First-principles data

Q: What does HSE give for CaHgO2 (R-3m)?
A: The density-of-states mass of the electrons in HSE06 is 2.46 mₑ, the complexity factor of the electrons in HSE06 is 6.8, the electron mass in HSE06, in the lightest direction is 0.50 mₑ, the electron mass in HSE06, in the heaviest direction is 2.99 mₑ, the least vertical distance from the electrons' band to the next, near its edge, in HSE06 is 2.6 eV and the assured complexity factor of the electrons in HSE06 is 6.8.

Q: What does HSE06 with spin-orbit coupling where it matters, at 300 K give for PbIn2S4 (Pnma)?
A: The density-of-states mass of the electrons in HSE06 is 1.72 mₑ.

Q: What does HSE06 with spin-orbit coupling where it matters, at 300 K give for Mo2TeSe3 (P3m1)?
A: The density-of-states mass of the electrons in HSE06 is 2.29 mₑ.

Q: What does HSE06 with spin-orbit coupling where it matters, at 300 K give for CdAlSbS (R3m)?
A: The density-of-states mass of the electrons in HSE06 is 0.18 mₑ.

Q: What does HSE06 with spin-orbit coupling where it matters, at 300 K give for Al2Si2O7 (C2/c)?
A: The density-of-states mass of the electrons in HSE06 is 0.43 mₑ.

Q: What does HSE06 with spin-orbit coupling where it matters, at 300 K give for Ba2Sc2O5 (Ima2) (carriers: electrons)?
A: The density-of-states mass of the electrons in HSE06 is 0.72 mₑ.

Q: What does HSE06 with spin-orbit coupling where it matters, at 300 K give for ZnSb2F8 (C2/m)?
A: The density-of-states mass of the electrons in HSE06 is 2.70 mₑ.

Q: What does HSE06 with spin-orbit coupling where it matters, at 300 K give for Ag2ZnGeS4 (Pc) (carriers: electrons)?
A: The density-of-states mass of the electrons in HSE06 is 0.21 mₑ.

Q: What does HSE06 with spin-orbit coupling where it matters, at 300 K give for MgBeSn2As4 (I-4)?
A: The density-of-states mass of the electrons in HSE06 is 0.29 mₑ.

Q: What does HSE06 with spin-orbit coupling where it matters, at 300 K give for Ga2Sn2S5 (Pna2_1)?
A: The density-of-states mass of the electrons in HSE06 is 1.08 mₑ.

Task: estimate the HSE06 with spin-orbit coupling where it matters, at 300 K result for Tl3GeTe3 (P-1).
Answer: density-of-states mass of the electrons in HSE06 0.48 mₑ

Task: estimate the HSE06 with spin-orbit coupling where it matters, at 300 K result for chalcopyrite ZnSnP2 (I-42d).
Answer: density-of-states mass of the electrons in HSE06 0.11 mₑ

Task: estimate the HSE06 with spin-orbit coupling where it matters, at 300 K result for ZnMoO2 (C2/m) (carriers: both) (remark: without spin-orbit coupling).
Answer: density-of-states mass of the electrons in HSE06 0.42 mₑ and density-of-states mass of the holes in HSE06 4.08 mₑ

Task: estimate the HSE06 with spin-orbit coupling where it matters, at 300 K result for Mg2Al2S5 (P-3m1).
Answer: density-of-states mass of the electrons in HSE06 1.31 mₑ

Q: What does HSE06 with spin-orbit coupling where it matters, at 300 K give for half-Heusler TiNiSn?
A: The density-of-states mass of the electrons in HSE06 is 1.53 mₑ.

Task: estimate the HSE06 with spin-orbit coupling where it matters, at 300 K result for AgCuZnGeTe4 (I-4).
Answer: density-of-states mass of the electrons in HSE06 0.18 mₑ